First-principles data

When cubic SiC (3C, F-43m) doped with 7.6×10²⁰ cm⁻³ V (1.56% of the Si sites) (periodic array of neutral dopants, at the undoped r2SCAN lattice, site symmetry -42m, no spin-orbit coupling) is calculated with r²SCAN (remark: not checked against measurements; another form is close in energy, and other methods may prefer it; other states lie between the host-like edges), the computed E_LUMO − E_HOMO of the doped cell over the sampled k-points is 0.486 eV.
When InSb (space group F-43m) doped with 2.3×10²⁰ cm⁻³ N occupying 1.56% of the Sb sublattice (periodic array of neutral dopants, at the undoped r2SCAN+rVV10 lattice, no spin-orbit coupling) is calculated with r²SCAN (remark: not checked against measurements; the doped cell's gap is inverted; the doped cell is a semimetal), the computed E_LUMO − E_HOMO of the doped cell over the sampled k-points is 0.000 eV.